Computed values

Mg2AgZn3 (space group R-3m, no. 166) was studied in HSE06 hybrid DFT, where its E_form equals -0.17 eV/atom.
Zr4PtNi (space group P4/mmm, no. 123) was studied in HISS, where its calculated band-gap energy equals 0.00 eV.
Ta4AgPd5 (space group Cmmm, no. 65) was studied in r²SCAN+rVV10, where its E_form equals -0.18 eV/atom.
In3Al2P4Sb (space group R3m, no. 160) was studied in r2SCAN meta-GGA, where its lattice constant a equals 4.153 Å, its length of lattice vector c equals 50.94 Å, its crystallographic density D_x equals 4.217 g cm⁻³ and its mean NN distance equals 2.505 Å.